Simulation summary

CuCoS2 (R-3m), (11-20) surface plane, 14.9 Å film
functional: HSE06 hybrid DFT
electron affinity: 4.83 eV

Rb2NiSb2, (100) film, about 7 Å thick (on the ordered crystal's own axes)
functional: r2SCAN meta-GGA
electron affinity: 1.77 eV

Ca5Se4Te (I4/m), (001) surface plane, 6.0 Å film
functional: DFT (PBEsol)
electron affinity: 2.75 eV

SnSi6C (Cm), (010) surface plane, 3.6 Å film
functional: TM
electron affinity: 4.23 eV